HfSiO₄ (I4₁/amd), point defect Pb_Si by DD-RSH-CAM (remark: this charge state isn't settled) -> nearest-neighbor Pb-O distance (charge state -2) 2.13 angstrom, off-center displacement of Pb (charge state -2) 0.59 angstrom